Calculated properties

formula	space group	system	theory	remark	result
O interstitial in an amorphous In-Zn mixed oxide (In:Zn = 1:2 by moles of metal)	-	at a site where it rests at charge 0 as a peroxide ion, with O bonded to In at 2.18 Å, In at 2.23 Å, In at 2.32 Å, and O bonded to Zn at 2.02 Å, Zn at 2.05 Å, Zn at 2.27 Å	HSE	a learned potential made the glass; not checked against measurements, and a related check on crystals missed; the RPA puts such levels lower in energy; one site in one model; includes a lasting rearrangement of the glass	E_CBM - E(0/−2) 0.55 eV
Si dangling bond (three Si back bonds) near the interface of HfO2/SiO2/Si(001)	-	0.4 Å into the Si from interface 1, the upper (001) face of Si against SiO2, total charge +1, reaction: Si-H + H on an anion → bare Si + H2	HISS	one path at one site in one model; the products have a lower arrangement; the same calculation in HSE06 missed its lab check	EFS relative to isolated DB⁰ + H2(g) + h⁺ at the Si VBM -0.16 eV
gas-phase ligand-exchange intermediate (reactants SiF4 + AlH(CH3)2, products SiHF3 + Al(CH3)2F)	-	singlet, both breaking and forming bonds present	ωB97X-D3(BJ)	-	entropy minus the summed entropies of the isolated reactants, all at 1 bar and 298 K -155.9 J/(mol K); additional inter-reactant Si–Al bond distance 2.72 Å; Si-Al MBO (additional reactant–reactant bond) 0.17; overall charge on the first reactant's atoms by Hirshfeld (stockholder) partitioning -0.14 e
otherwise H-terminated Si(001)-(2×1)	-	reaction SnH4(g) → SnH3* + H* (dissociative adsorption; SnH3 goes to the Ge atom and H to the Si atom) at the two atoms of one dimer (bare Si and bare Ge), 2.36 nm² surface cell	rev-vdW-DF2//r2SCAN+rVV10	r2SCAN+rVV10 missed its lab check on barriers	energy barrier measured from the adsorbed state 0.10 eV; apparent barrier referenced to separated reactants -0.48 eV; reverse reaction barrier 1.74 eV; max(Ej − Ei) over all states i and later states j of the reaction path 0.10 eV
the aqueous reaction HF + SiH(GeH3)(SiH3)2 → SiHF(GeH3)(SiH3) + SiH4	-	undissociated molecules at 1 mol/L in pure water, no explicit solvent	ωB97M-V/C-PCM//B3LYP-D4	checked against only a few measurements	ΔG of reaction (25 °C) -94.7 kJ/mol
alpha-quartz SiO2	-	interstitial O, charge -1, spin 1/2, about C1 symmetry, nucleus: Si with 5 O at 1.65 to 1.82 Å, 1.82 Å from the atom with the most spin	PBEsol on HSE06 geometries	the isotropic part lacks core polarization	isotropic ²⁹Si hyperfine parameter A_iso 36.3 MHz; anisotropic ²⁹Si hyperfine constant b (A∥ = a + 2b) -1.69 MHz
the aqueous oxidation of the Ge-Si bond of Ge(SiH3)(OH)2-SiH3 (a cluster model of SiGe) by H2O2 with HF	-	3 further explicit waters, etchant at 1 mol/L, its parts already together, multistep oxidation	ωB97M-V/SMD//B3LYP-D4	this method missed its lab check	electronic energy of the reactant complex relative to the isolated reactants -43.2 kJ/mol; electronic energy of TS1 (Ge–F bond formation and 2 H transfers) relative to the separated reactants -15.9 kJ/mol; electronic energy of formation of the first intermediate (adduct) from the isolated reactants -30.1 kJ/mol; electronic energy of the second transition state relative to the separated reactants (Si-F forms and Ge-F breaks) -8.2 kJ/mol; electronic energy of the second intermediate relative to the separated reactants (with the bond whole) -20.5 kJ/mol; third-transition-state electronic energy ΔE measured from the isolated reactants (Ge–Si bond scission accompanied by H transfer) 2.5 kJ/mol
Rh(CO)4 on the (111) surface of rhodium	-	-	rev-vdW-DF2	this method missed its lab check; a ligand is bound by another atom than usual	E_form using solid Rh and CH4, H2O and H2 gases as references 4.63 eV
reaction MoCp(CO)2(NO)* + H* → Mo(CO)2(NO)* + CpH* on Mo(110)	-	-	harmonic transition-state theory on r2SCAN+rVV10//rev-vdW-DF2	the same calculation in rev-vdW-DF2 missed its lab check on barriers; only an estimate, as no saddle converged	log10 of the forward rate constant in s⁻¹ at 200 °C, per site at unit coverages -23.8; log10 of the forward rate constant in s⁻¹ at 300 °C, per site at unit coverages -17.2; log10 of the forward rate constant in s⁻¹ at 400 °C, per site at unit coverages -12.5; common logarithm of the rate constant of the back reaction in s⁻¹ per site, at 300 °C and unit coverages -10.0
CH2NH* dissociation to CH2* and NH* on the silicon-terminated (021) surface of C49-phase TiSi2 (a < c < b setting)	-	-	harmonic transition-state theory on r2SCAN+rVV10//rev-vdW-DF2	the same calculation in rev-vdW-DF2 missed its lab check on barriers	common logarithm of the rate constant of the back reaction in s⁻¹ per site, at 300 °C and unit coverages -1.5; log10 γ at 300 °C, γ = reaction probability per gas-surface collision 0.0
Zn + Pd system (two neutral atoms in free space)	-	lowest electronic state found, relative to the separated-atom limit	scalar-relativistic LDA	not checked against measurements	interaction energy at a separation of 1.3 Å 34.91 eV; interaction energy at a separation of 1.4 Å 20.98 eV; interaction energy at a separation of 1.5 Å 12.13 eV; interaction energy at a separation of 1.6 Å 6.522 eV; interaction energy at a separation of 1.8 Å 0.802 eV; interaction energy at a separation of 2 Å -1.265 eV
c-BAs	-	Be substitutional on B, -1 charge state, 1 × 10²⁰ defects per cm³, at 300 K within the relaxation time approximation, excluding scattering by free carriers	PBEsol (partly with r2SCAN force constants) + T-matrix and Boltzmann transport	the same calculation in r2SCAN missed its lab check on dopants that give free carriers	frequency at which the cumulative κL reaches 50% of its total 4.1 THz; MFP below which phonons contribute 50% of the lattice thermal conductivity 330 nm
amorphous oxide with a metal composition of In:Ga:Zn = 1:3:6	-	Ga atom (neighbours O at 1.79, 1.84, 1.88 and 1.90 Å; nearest metal Zn at 2.75 Å; 6.15 Å from the defect) at an O vacancy holding one H (charge 0; as H on metal; the missing O was bonded to 1 Ga and 3 Zn; nearest metals Ga at 1.8 Å, Zn at 1.9 Å, Zn at 2.2 Å, Zn at 2.7 Å and Zn at 3.3 Å)	HSE06 on r2SCAN geometries	a learned potential made the glass; this form is never the stable one in HSE06	s-orbital spin population in the atom's PAW sphere 0.003 electrons; p-electron spin moment of the atom within its PAW sphere 0.003 electrons; d component of the site-projected spin magnetisation (PAW sphere) 0.001 electrons
Si(100)-2×1:Cl, with a single Cl on every dimer atom	-	reaction Ru(dmbd)(CO)3 → Ru(dmbd)(CO)2* + CO (Ru(dmbd)(CO)3 = tricarbonyl(2,3-dimethylbutadiene)ruthenium), 1.18 nm² supercell	HSE06-D3(BJ)//r2SCAN+rVV10	r2SCAN+rVV10 missed its lab check on barriers; the saddle may be that of another motion	reaction barrier from the adsorbed state 1.80 eV; transition-state energy referenced to the reactants at infinite separation 1.24 eV
rutile TiO2 with 2 N for O and 1 O vacancy in 16 formula units	-	lowest arrangement found, stress-free, space group Cm, the ideal rutile cell's axes a ≤ b, single domain at 0 K and fixed strain	GGA-PBEsol	the same calculation in r2SCAN+rVV10 missed its lab check; the cell is polar, so this may be a frozen ferroelectric's response; undoped rutile TiO2 comes out much too soft	directionally averaged static relative permittivity εr 226; εa(0) 130; zero-frequency dielectric constant for E ∥ b 130; static permittivity εc 417
the gas-phase reaction Si(tBu)F3 → SiHF3 + Me2C=CH2	-	-	transition-state theory on ωB97M-V//PBE0-D3(BJ)	not checked against measurements	lg(k∞/s⁻¹) at T = 200 °C -24.7; lg(k∞/s⁻¹) at T = 300 °C -18.1; lg(k∞/s⁻¹) at T = 400 °C -13.4
bilayer of WSSe (S-W-Se from the bottom) on MoSSe (S-Mo-Se from the bottom) in AbA BaB stacking	-	stacking notation starts at the bottom, capitals mark anions, common in-plane lattice imposed on the layers	r2SCAN+rVV10	not checked against measurements	vertical separation between the closest atomic planes of neighboring layers 3.200 Å; electrostatic potential jump from the vacuum below to the vacuum above 1417.1 mV; rigid-layer shear mode frequency 17.3 cm⁻¹; layer-breathing mode (LBM) frequency for rigid layers 30.7 cm⁻¹; areal density of electrons transferred from the bottom to the top layer 1.28 ×10¹² cm⁻²
amorphous InGaZnO4 of low density (4.75 g/cm³)	-	O atom (bonded to 1 In, 1 Ga and 1 Zn; 3.60 Å from the defect) at interstitial H (charge -1; as a hydroxyl; nearest metals Zn at 2.6 Å, In at 2.8 Å, In at 2.8 Å, Zn at 2.9 Å and Zn at 3.1 Å)	LAK on r2SCAN geometries	such values missed their lab check; a learned potential made the glass; it may ionize in a larger cell; metals trap two of the electrons, and in HSE06 such forms are almost never as stable as charge +1; the sign means little, as η is near 1	¹⁷O quadrupole coupling C_Q (eQV_zz/h) -4.41 MHz
gaseous Al2Me6	-	name: trimethylaluminium dimer	B2GP-PLYP-D3(BJ)//ωB97X-D3(BJ)	not checked against measurements	EA_ad (rearranged anion structure) 0.41 eV; vertical detachment energy of the rearranged negative ion 2.59 eV
gaseous AlMe2(NMe2)⁻	-	doublet, anion of: (dimethylamido)dimethylaluminium	ωB97X-D3(BJ)	the ion is at best metastable	Al–C distance (center to ligand) 2.004 Å; distance between the aluminum and nitrogen atoms 1.855 Å; θ(C–Al–C) 113 degrees; angle subtended at Al by C and N 110 degrees
near-interface As-Ga3 dangling bond for HfO2 on GaAs(110)	-	depth 1.1 Å in GaAs, interface 2 = lower (110) GaAs face meeting HfO2	HSE	one site in one model; this method failed its lab check on Si and SiC	thermodynamic charge transition level ε(0/-1) referenced to the GaAs valence band maximum 0.12 eV; EC − Et (0/-1, GaAs) 1.13 eV; E(0/-1) − EV, with EV of amorphous HfO2 3.23 eV; separation between the amorphous HfO2 conduction-band edge and the 0/-1 trap level, EC − Et 2.32 eV
the gas-phase dissociative electron attachment e⁻ + MoCp(CO)2 → Mo(CO)2 + Cp⁻	-	-	PBE0-D3(BJ)//ωB97X-D3(BJ)	not checked against measurements; a ground state's spin is unsure	thermochemical threshold at 0 K 2.58 eV
Hf3Te2	I4/mmm	geometry optimized at the r²SCAN level	HSE06 + Boltzmann transport with a constant mean free path	the same calculation in r2SCAN missed its lab check; without dispersion, so weakly bound layers or chains may lie too far apart; so anisotropic that a polycrystal's value can lie far from the mean	Hall carrier density at 295 K from the absolute value of the average Hall coefficient 1.40 ×10²² cm⁻³; μ_Hall/ℓ (T = 295 K, MFP ℓ in nm) 1.57 cm² V⁻¹ s⁻¹
amorphous In-Zn-O with In:Zn = 2:1	-	O atom (of those within 4 Å) whose 1s level changes most at an O vacancy holding one H (charge +1)	HSE06 on r2SCAN geometries	such values missed their lab check; a learned potential made the glass; some sites include a lasting rearrangement of the glass	unsigned ¹⁷O QCC (C_Q), avg. of 6 sites 3.35 MHz; minimum absolute nuclear quadrupole coupling constant C_Q of oxygen-17 among 6 sites 1.80 MHz; maximum magnitude of the ¹⁷O quadrupolar coupling constant C_Q over 6 sites 5.77 MHz; SD (1σ) of abs(C_Q) for ¹⁷O over 6 sites 1.59 MHz
wurtzite AlN alloyed with Be and Zr at 8.33% and 8.33% of the cation sites, respectively	-	relaxed lattice parameters and positions (zero stress), one Al40Be4Zr4N48 SQS, no configurational averaging	r2SCAN+rVV10	-	CN_eff(Al) 4.0; average length of bonds to Al 1.892 Å; CN_eff(Be) 3.9; average length of bonds to Be 1.838 Å; CN_eff(Zr) 4.0; average length of bonds to Zr 2.046 Å
Al5Mo	R-3c	interstitial Al	r²SCAN	a host atom left its site as it relaxed; may depend on the cell's size; another form has nearly the same energy	defect relaxation volume (192-site supercell) 23.8 Å³; minimum interatomic distance between the defect atom and Al 2.37 Å
Ge(111):H with one H bonded to each outermost Ge	-	reaction Ge-H* + MoO2Cl2 → Ge-MoO2Cl* + HCl (ligand exchange on a hydrogen-ended surface), 1.25 nm² surface cell	rev-vdW-DF2//r2SCAN+rVV10	not checked against measurements	adsorption energy before reaction, E(adsorbed) − E(separated) -0.28 eV; ΔE_rxn from the separated reactants to the separated products 0.42 eV; ΔE_rxn from the separated reactants to the adsorbed products, prior to desorption 0.40 eV; desorption energy of the gaseous product 0.02 eV
wurtzite GaN	P63mc	Sn on Ga's site next to a vacancy of N, charge +2, atom: N with 3 Ga at 1.96 to 1.97 Å and 1 Sn at 2.10 Å, 2.1 Å from the defect	r²SCAN	the vacancy's electrons may be shared out unevenly	ground-state partial charge on nitrogen from Bader analysis -1.59 e; N Bader charge variation ΔQ with respect to the perfect lattice 0.02 e
B3 AlSb	-	N substitutional on Sb, neutral, defect concentration 1 × 10²⁰ cm⁻³	HSE06 (partly with r2SCAN force constants) + T-matrix and Boltzmann transport	the same calculation in r2SCAN missed its lab check	⟨τph-def⁻¹⟩ at 0.5 THz (IFC perturbation only) 0.011 ns⁻¹; ⟨τph-def⁻¹⟩ at 1 THz (IFC perturbation only) 0.44 ns⁻¹; ⟨τph-def⁻¹⟩ at 1.5 THz (IFC perturbation only) 5.7 ns⁻¹; ⟨τph-def⁻¹⟩ at 2 THz (IFC perturbation only) 33 ns⁻¹; ⟨τph-def⁻¹⟩ at 3 THz (IFC perturbation only) 120 ns⁻¹
Dy2O3	Ia-3	Si substitutional on O, growth conditions Δμ_Si = 0 eV and Δμ_O = 0 eV, measured from the elemental solids or gases	r2SCAN with HSE06 band edges	the guest's 4f shell is frozen; not checked against measurements	energy of formation for net charge +3 with the electron chemical potential at the VBM -1.50 eV; energy of formation for net charge +1 with the electron chemical potential at the VBM 5.85 eV; energy of formation for net charge 0 with the electron chemical potential at the VBM 9.22 eV; energy of formation for net charge -1 with the electron chemical potential at the VBM 14.04 eV; energy of formation for net charge -2 with the electron chemical potential at the VBM 18.83 eV
dissociation of adsorbed TaI4 into TaI3* and I* on Si-terminated TaSi2(10-12)	-	-	RPBE//rev-vdW-DF2	-	energy barrier for the surface reaction from the adsorbed initial state 0.00 eV
gaseous IrOI2	-	name: diiodooxoiridium	ωB97M-V//ωB97X-D3(BJ)	not checked against measurements	ionization energy without geometry relaxation 9.12 eV; AEA 3.03 eV